First-principles data

At the r²SCAN+D3(BJ) level, Sn₅MgO₆ [P4mm, #99] (+0.8% equibiaxial strain in (001)) shows a mh* (harmonic average over directions) of 1.426 m₀, a strain energy per atom of 1.155 meV/atom and a half-trace of the in-plane stress tensor (compression negative) of 1.508 GPa.
At the r2SCAN level, AuGaC₂O₆ [R-3, #148] (remark: doubtful) shows a mh* (harmonic average over directions) of 2.666 m₀.